Calculated properties

When InGa₃Al₂ in P4/mmm, #123 is calculated with DFT-PBEsol, the formation energy per atom is 0.04 eV/atom.